Calculated properties

[r2SCAN] Si2OS3 in P-31m: computed smallest direct gap = 4.46 eV